Within HSE06, the As<sub>Si</sub> defect in alpha-quartz SiO<sub>2</sub> (charge 0, spin 1/2, about C2 symmetry, nucleus: O with 2 Si at 1.61 to 1.62 Å, 4.17 Å from the atom with the most spin, mean of 2 alike) (remark: this charge is never the stable one) is found to have a principal ¹⁷O hyperfine value (smallest in size) of -0.80 MHz, a principal ¹⁷O hyperfine value (middle in size) of -0.87 MHz, a principal ¹⁷O hyperfine value (largest in size) of -8.82 MHz and a core-polarization part of the isotropic ¹⁷O hyperfine coupling of 2.06 MHz. Sc on Hf's site in monoclinic HfO2 (space group P21/c) (charge 0, spin 1/2, about C1 symmetry, nucleus: O with 2 Hf at 2.02 to 2.10 Å and 1 Sc at 2.05 Å, 2.76 Å from the atom with the most spin) was studied in HSE06 (remark: a lower, rearranged state exists), where its principal ¹⁷O hyperfine value (smallest in size) equals -0.22 MHz, its principal ¹⁷O hyperfine value (middle in size) equals -0.39 MHz, its principal ¹⁷O hyperfine value (largest in size) equals -17.6 MHz and its core-polarization part of the isotropic ¹⁷O hyperfine coupling equals 4.73 MHz.